With DFT-PBE, we obtain for ErCoAgB2 [I-4m2, tetragonal] a magnetic moment of 0.50 Bohr magnetons per atom.